First-principles data

Compound & Space group & Case & Method & Remark & Result \\
\hline
uranium nickel phosphide UNi$_{2}$P$_{2}$ & I4/mmm & neutral Ni$_\text{P}$, 25-atom supercell, referenced to the pure elements & PET-OMat-S (machine-learned potential) & - & E$_{f}$ 1.29 eV \\
UPdSb2 & #129 & neutral antisite U on the Pd sublattice, 32-atom cell & rVV10 & doubtful: the cells may be in different spin or electronic states, so their differences needn't come from the stated change & N(E) within ~0.4 eV of E$_{F}$ 1.409 states/eV per atom \\
indium tin telluride In$_{4}$SnTe$_{5}$ & I4/mmm & (110)-oriented surface, film thickness 12.4 Å & HSE06 & - & WF 4.39 eV \\
intermetallic YTi$_{2}$Ga$_{2}$ & I4/mmm & - & PBEsol+DMFT & - & calculated band gap 0.00 eV \\
Li2BaCaP2 & P-3m1 & - & LDA & - & calculated band gap 0.60 eV \\
ordered Be$_{2}$Hf$_{0.25}$Zr$_{0.75}$ & Fmmm & - & r2SCAN & - & average nearest-neighbor distance around Zr (CN = 12) 2.730 Å \\
intermetallic Ni$_{3}$Al$_{8}$ & C2/m & Au$_\text{Ni}$ (next to 12 Al), 1 of 9 replaced & LDA & - & N(E) within ~0.4 eV of E$_{F}$ 0.471 states/eV per atom \\
InAl$_{3}$AsSb$_{3}$ & Cm & - & PBEsol & - & calculated band gap 0.34 eV \\
Nb$_{2}$Mo$_{2}$S$_{3}$Se$_{5}$ & Cm & free-standing 2D crystal, 2L & MS-B86bl & doubtful & ionization potential 5.60 eV \\
intermetallic TaPt$_{2}$ (010) surface & Immm & film thickness 9.8 Å & BLYP & - & WF 4.50 eV \\
MgLaPdSi2 & I-4m2 & - & HSE06 & - & N(E) within ~0.4 eV of E$_{F}$ 0.213 states/eV per atom \\
lanthanum nickel silicide LaNiSi$_{2}$ & - & (11-20)-oriented slab, around 8 Å in thickness, indices relative to the ordered structure's axes, outermost La exchanged for Nd & PBEsol & - & mean nearest-neighbour distance 2.477 Å; separation of the outermost nuclei along the surface normal 5.901 Å; substituent–host nearest-neighbor distance in the film 3.002 Å \\
half-Heusler TiIrAs (110) surface & F-43m & film thickness 6.2 Å & HISS+SOC & - & ionization potential 4.40 eV \\
GeScBiTe$_{4}$ & I-4m2 & - & LDA & - & heat of formation -0.41 eV atom⁻¹ \\
intermetallic Y$_{3}$RhNi (010) surface & P2$_{1}$/m & film thickness 3.9 Å & LDA & doubtful: it includes the strain energy of another functional's geometry & surface formation energy 1.37 J/m^2 \\
Cu$_{2}$ZnSiS$_{3}$Te & Cc & - & vdW-DF3-opt1 & doubtful: it includes the strain energy of another functional's geometry & heat of formation -0.46 eV atom⁻¹ \\